DFT results

[DFT (r2SCAN)] CoPtSi2 (Pmc2_1, orthorhombic): V/N = 13 A^3/atom